Computed values

| crystal | symmetry | system | theory | result |
|---|---|---|---|---|
| MnFe14Al | Cmmm | +0.5% uniaxial strain along [001] | DFT (PBEsol) | density of states within about 0.4 eV of the Fermi energy 1.042 states/eV per atom; spin polarisation in the vicinity of the Fermi level 25.06 %; maximum site-projected spin moment 2.189 Bohr magnetons; strain energy per atom 0.201 meV per atom; axial stress under uniaxial loading (tensile positive) 1.339 GPa |
| CrNi2Al | P42/mmc | - | r2SCAN meta-GGA | density of states within about 0.4 eV of the Fermi energy 0.683 states/eV per atom; spin polarisation in the vicinity of the Fermi level 15.18 %; maximum site-projected spin moment 3.295 Bohr magnetons; total energy with respect to the Fm-3m-ordered phase 50.63 meV per atom |
| Hf3Ta2RuN6 | P3m1 | - | DFT (PBEsol) | density of states within about 0.4 eV of the Fermi energy 0.336 states/eV per atom |
| orthorhombic PtNb | Pnma, #62 | with the lattice vectors of NbCo | vdW-DF-cx | density of states within about 0.4 eV of the Fermi energy 0.663 states/eV per atom |